First-principles data

orthorhombic Na4AgI5 in Immm, no. 71
functional: DFT (r2SCAN)
remark: without LO-TO splitting
highest optical phonon frequency at Γ: 164 cm⁻¹

tetragonal MgIn2GeN4 in I-4, no. 82
functional: DFT-PBEsol
remark: without LO-TO splitting
highest optical phonon frequency at Γ: 677 cm⁻¹

rhombohedral MgCrCl6 in R-3, no. 148
functional: DFT (r2SCAN)
remark: without LO-TO splitting
highest optical phonon frequency at Γ: 306 cm⁻¹

TiNb3S8 in C2/m
functional: r²SCAN+D3(BJ)
remark: without LO-TO splitting
highest optical phonon frequency at Γ: 403 cm⁻¹

tetragonal Ag2Rh5 in I4/mmm, no. 139
functional: PET-MAD-S 1.6 (machine-learned potential)
remark: without LO-TO splitting
highest optical phonon frequency at Γ: 223 cm⁻¹

trigonal Hf6CNO in P312, no. 149, -3% uniaxial deformation along [1-100]
functional: DFT-PBEsol
remark: without LO-TO splitting
highest optical phonon frequency at Γ: 631 cm⁻¹

trigonal TiWVC3 in P3m1, no. 156, +1% (10-10) biaxial strain, out-of-plane dimension fixed
functional: DFT-PBEsol
remark: without LO-TO splitting
highest optical phonon frequency at Γ: 670 cm⁻¹

tetragonal Nb7Cu in P4/mmm, no. 123
functional: GFN1-xTB (tight binding)
remark: without LO-TO splitting
highest optical phonon frequency at Γ: 172 cm⁻¹

Cu2InGaO4 in C2/m
functional: DFT (r2SCAN)
remark: without LO-TO splitting
highest optical phonon frequency at Γ: 697 cm⁻¹

rhombohedral InAl6Sb7 in R3m, no. 160
functional: DFT-PBEsol
remark: without LO-TO splitting
highest optical phonon frequency at Γ: 325 cm⁻¹

LaNiAl4Ge2 in R-3m, -1% biaxial strain in the (0001) plane
functional: DFT (r2SCAN)
remark: without LO-TO splitting
highest optical phonon frequency at Γ: 336 cm⁻¹

wolframite-type scandium tantalate in P2/c, no. 13
functional: DFT-PBEsol
remark: without LO-TO splitting
highest optical phonon frequency at Γ: 816 cm⁻¹

trigonal Ti5VC3N3 in P3m1, no. 156
functional: PET-MAD-S 1.6 (machine-learned potential)
remark: without LO-TO splitting
highest optical phonon frequency at Γ: 683 cm⁻¹

hexagonal K2AgAuTe2 in P-6m2, no. 187
functional: N12
remark: without LO-TO splitting
highest optical phonon frequency at Γ: 144 cm⁻¹

Ti2FeH2 in I4/mmm
functional: DFT-PBEsol
remark: without LO-TO splitting
highest optical phonon frequency at Γ: 1305 cm⁻¹

SrCaPd2Zn in Imm2
functional: DFT (r2SCAN)
remark: without LO-TO splitting
highest optical phonon frequency at Γ: 192 cm⁻¹

rhombohedral HfSnS2 in R-3m, no. 166
functional: DFT-PBEsol
remark: without LO-TO splitting
highest optical phonon frequency at Γ: 349 cm⁻¹

monoclinic MgAu2F8 in C2/m, no. 12
functional: r²SCAN+D3(BJ)
remark: without LO-TO splitting
highest optical phonon frequency at Γ: 615 cm⁻¹

cubic Ba2IrZnO6 in Fm-3m, no. 225, at p = 12 GPa
functional: DFT-PBEsol
remark: not the ground state; without LO-TO splitting
highest optical phonon frequency at Γ: 797 cm⁻¹

rhombohedral LaBr2I in R-3m, no. 166
functional: PET-OMAD-S+D3(BJ) (machine-learned potential)
remark: without LO-TO splitting
highest optical phonon frequency at Γ: 170 cm⁻¹

monoclinic Cs4AuHCl2 in P2/m, no. 10, +1% uniaxial deformation along [010]
functional: hybrid DFT (HSE06)
remark: without LO-TO splitting
highest optical phonon frequency at Γ: 391 cm⁻¹

Hf2CN4 in P-3m1
functional: MACE-MPA-0 (machine-learned potential)
remark: without LO-TO splitting
highest optical phonon frequency at Γ: 2123 cm⁻¹

TaAg2Al3 in P4mm
functional: EAM (force field)
remark: doubtful: it relaxed to a cell whose proportions differ from the given one's by over 8%; without LO-TO splitting
highest optical phonon frequency at Γ: 258 cm⁻¹

Zr3S2Se4 in P-3m1, +2% biaxial strain in the (0001) plane
functional: GFN1-xTB (tight binding)
remark: doubtful: it relaxed to a cell whose proportions differ from the given one's by over 8%; without LO-TO splitting
highest optical phonon frequency at Γ: 262 cm⁻¹